First-principles data

CdMn$_{3}$O$_{4}$ (Pm$\bar{3}$m, no. 221), start: r²SCAN | spin-polarised G₀W₀@r2SCAN (with PBE+U's spin-orbit coupling added) | r2SCAN+G0W0 band gap with SOC 2.19 eV | conduction band edge spin splitting (r2SCAN+G0W0 with SOC) 0.00 eV | position of the lowest empty d state relative to the CBM from r²SCAN-based G₀W₀ with spin-orbit coupling 2.93 eV
Cs$_{2}$PdBr$_{5}$ (P4/mmm, no. 123) | r2SCAN+rVV10 | density 4.39 g/cc | E$_{hull}$ (compound itself excluded from the hull) 1 meV atom⁻¹ | cohesive energy per atom 2.95 eV atom⁻¹ | total DOS at the Fermi energy 0.07 per eV per atom
Th$_{2}$AgAuIn$_{2}$ (P6$_{3}$mc, no. 186) | r²SCAN | calculated band gap 0.0 eV
Rb$_{2}$FeVO$_{5}$ (P2$_{1}$2$_{1}$2$_{1}$, no. 19) | r²SCAN | atomic volume 20 Å3/atom
Sc$_{6}$NiSi$_{3}$ (P2$_{1}$/m, no. 11) | GGA-PBE | atomic volume 20 Å3/atom
Rb$_{5}$Mn$_{6}$F$_{17}$ (Immm, no. 71) | r2SCAN+U | formation enthalpy -3.0 eV atom⁻¹
Sc2ClF5 (Amm2) | HSE | calculated minimum vertical gap between the valence and conduction bands 6.21 eV
LaYO$_{2}$Cl$_{2}$ (Pmma, no. 51) | r²SCAN | atomic volume 18 Å3/atom
BaCuScSe$_{3}$ (Cmcm, no. 63) | HSE | calculated minimum vertical gap between the valence and conduction bands 1.74 eV
NaIr$_{4}$CdSi$_{4}$ (P4/mmm, no. 123) | r²SCAN | formation enthalpy -0.6 eV atom⁻¹
RhSeI (P3m1, no. 156) | rev-vdW-DF2 | formation enthalpy -0.3 eV atom⁻¹
YB$_{3}$C (Cmmm, no. 65) | r²SCAN | total magnetic moment per atom 0.0 Bohr magnetons per atom
LiMg$_{2}$InTe$_{4}$ (Pc, no. 7) | r2SCAN+rVV10 | formation enthalpy -0.9 eV atom⁻¹
Sr$_{2}$LaTa$_{3}$O$_{11}$ (Immm, no. 71) | PET-MAD corrected by r2SCAN, by classical dynamics at 300 K | α$_{L}$(300 K) from MD with a DFT-corrected MLIP 9.5 ×10⁻⁶ K⁻¹
LiMnRhO$_{4}$ (Imma, no. 74), transition: Néel | r2SCAN fit to orders | θ$_{CW}$ (fit to energies of magnetic configurations) -5 K; vs experiment: LiMnRhO4 (spinel, Fd-3m): Curie-Weiss temperature -20 K
CdPtF4 (I4/mcm) | r²SCAN | total magnetic moment per atom 0.0 Bohr magnetons per atom